formula  space group  case  theory  remark  result
MgSiO3 in non-crystalline form  -  reaction Mg-O + NH3 → Mg-NH2 + H-O of one molecule with one Mg-O bond, for one 1.91 Å bond chosen for a low-energy transition state, attacked Mg bonded to 5 O, leaving O bonded to 1 Si and 2 Mg at 88° and 170° to that bond  PBE0-D3(BJ) on r²SCAN+rVV10 geometries  not checked against measurements; a learned potential made the glass; other bonds change too; the search is unsure in glasses with a metal  energy of the unreacted molecule adjacent to the bond vs. the isolated molecule and guest-free glass -1.20 eV
In and Gd co-doped wurtzite AlN (12.5% and 12.5% of cation sites, respectively)  -  no applied stress, one quasirandom Al36In6Gd6N48 supercell, single-domain homogeneous reversal by way of the h-BN-type structure  DFT (LDA)  not checked against measurements  ferroelectric switching barrier 236.0 meV per formula unit; reaction energy of polarization switching, E_final − E_initial, without dopant rearrangement 1.5 meV per formula unit; ferroelectric polarization P_s along c, half of the total reversal 2P_s 123.0 μC/cm²
gaseous Pd(hfac)  -  name: (hexafluoroacetylacetonato)palladium  binary-encounter-Bethe (BEB) theory on G0W0 levels//ωB97X-D3(BJ)  not checked against measurements  total electron-impact ionization cross section Q_ion(10 eV) 0.0724 Å²; total electron-impact ionization cross section Q_ion(12 eV) 0.759 Å²; total electron-impact ionization cross section Q_ion(15 eV) 2.26 Å²; total electron-impact ionization cross section Q_ion(20 eV) 6.05 Å²; total electron-impact ionization cross section Q_ion(30 eV) 13.3 Å²; total electron-impact ionization cross section Q_ion(50 eV) 20.7 Å²
La2O3(0001) (hexagonal phase, clean surface)  -  Si atom (in C3H9Si; bonded to 3 C, and to O of the surface) of reacted SiMe3Cl (split into C3H9Si (on O) and Cl (on La)), surface coverage 0.83 nm⁻²  r²SCAN ΔSCF on r²SCAN+rVV10 geometries  not checked against measurements; other products may be lower; a little less sure, as it converged slowly  Si 2p3/2 core-level shift with respect to Si bound to 3 C and Cl in gaseous trimethylchlorosilane -1.42 eV; ΔE_FS(Si 2p3/2) relative to Si bonded to 3 C and Cl in gaseous SiMe3Cl -1.00 eV
decomposition of Al(CH3)3* to Al(CH3)2* + CH3* on PF3-covered Al/Ir-terminated IrAl(110) at 2.9 PF3/nm²  -  surface cell area 1.02 nm²  RPBE//rev-vdW-DF2  this method puts whole depositions too far uphill; a bond is so stretched that an adsorbate may be little more than its pieces; an adsorbed state may be short-lived  reaction energy with each species adsorbed separately -0.91 eV
SiMe3Cl adsorbed on β-Si3N4(0001) with 6.0 Si-H and 6.0 NH per nm²  -  coverage 0.67 per nm², intact  r²SCAN+rVV10  -  total Bader charge summed over the adsorbate atoms, net of nuclear charge 0.00 e; E_vac(after adsorption) − E_vac(before adsorption) -0.37 eV
Nb4N3  I4/mmm  Si migration by the vacancy mechanism, on Nb's site, paired with a vacancy of Nb  RPBE on r²SCAN geometries  not checked against measurements; activation energies built on it missed their lab check  E_m in the (001) plane 3.72 eV; upper bound on the barrier to 3D long-range migration, E_m 3.85 eV; highest saddle-point energy for solute jumps, relative to the most stable solute–vacancy pair 2.17 eV
reaction AlH3(N(CH3)3)* → AlH3* + N(CH3)3* on Al-terminated γ-TiAl(110) precovered with 3.7 CH3CH(CH3)O per nm²  -  surface cell area 1.37 nm²  optB88-vdW//rev-vdW-DF2  the same calculation in rev-vdW-DF2 missed its lab check on clean surfaces' barriers; the layer rearranges into a higher form than its reference, and a lower one may exist; it may split as it lands; the search may have missed a lower arrangement of the layer; the barrier may be far too high, as the top wasn't joined to the reactant; no saddle, as the path falls straight to the products  energy of the highest point on the proposed path relative to the adsorbed reactant 0.83 eV
reactant complex of the gas-phase oxidative addition Rh(C2H4)Cp + SiHCl3 → RhH(SiCl3)(C2H4)Cp  -  S = 0  PW6B95-D3(BJ)//ωB97X-D3(BJ)  not checked against measurements  enthalpy relative to the separated reactants at 298 K -58.2 kJ mol⁻¹
the reaction Ti(CH3)2Cp2* → Ti(cyclo[CCHCHCHCH])(CH3)2(Cp)* + H* on Si-terminated C54-TiSi2(111) precovered with 8.8 Si per nm²  -  1.82 nm² cell  RPBE//rev-vdW-DF2  the search may have missed a lower arrangement of the layer; the clean surface was searched harder than the layer  change in apparent activation energy relative to the clean surface, both measured from the gas phase -0.45 eV
amorphous In-Zn oxide (In:Zn = 1:3)  -  H atom (of a hydroxyl; nearest O at 1.019 and 1.56 Å; its O has Zn at 2.06 Å (which has 4 O), In at 2.16 Å (5 O), In at 2.30 Å (6 O)) at interstitial H (charge +1; as a hydroxyl; nearest metals Zn at 2.3 Å, Zn at 2.4 Å, In at 2.6 Å, In at 2.8 Å and In at 2.9 Å)  LAK on r²SCAN geometries  such values missed their lab check, which had only other elements; a learned potential made the glass  ²H quadrupole coupling constant C_Q 0.147 MHz; EFG tensor asymmetry 0.09
Cu  #225  brittle cleavage along a (111) sheet of In solutes occupying Cu lattice sites, In areal density 9.04 nm⁻², i.e. 1 per 2 in-plane primitive cells, uncharged cell, interlayer spacing 2.06 Å at the cut  PBEsol on rescaled r²SCAN geometries  not checked against measurements  energy per unit cross-sectional area to cleave into two relaxed surfaces 1.591 J/m²
polar Pca2₁ phase of ZrO2 with 6.25 cat.% Ge and 6.25 cat.% Ti  -  stress-free, one Zr28Ge2Ti2O64 SQS, monodomain, 1 = long axis, 3 = polarization direction with fluorite as the nonpolar reference  DFT-r2SCAN  not checked against measurements; the polar phase is strongly distorted  elastic stiffness constant C44 67 GPa; elastic stiffness constant C55 25 GPa; elastic stiffness constant C66 73 GPa
Al(N,N'-diisopropylacetamidinate)I2* → AlI2* + N,N'-diisopropylacetamidinate* on Al-terminated Ni2Al3(10-11)  -  iPr-amd: N,N'-diisopropylacetamidinate  rev-vdW-DF2  this method puts whole depositions too far uphill  reaction energy with each species adsorbed separately -0.36 eV
gaseous Ga(CH3CH(CH3)O)F2  -  -  ωB97X-D3(BJ)  -  permanent dipole moment 3.01 D
vacuum-separated Hf0.5Zr0.5O2 (100) slab containing 8 cation planes and constructed from the tetragonal structure (space group P42/nmc)  -  indexing cell: 3.6 × 3.6 × 5.2 Å, cation order: alternating Hf/Zr planes, adsorbates: none  one-shot HSE06 on r²SCAN+rVV10 orbitals and geometries  not checked against measurements; it may have no barrier to the lower form; only metastable; the k-mesh can miss a band edge  electron affinity from the bulk CBM, averaged over both surfaces 1.91 eV